Q: What does r²SCAN+SOC give for Au3SnBiSb (space group Cmcm) (remark: doubtful: it includes the strain energy of another functional's geometry)?
A: The mixing energy relative to Au3SnSb2 and Au3SnBi2 in the I4/mmm structure is 3.922 meV atom⁻¹.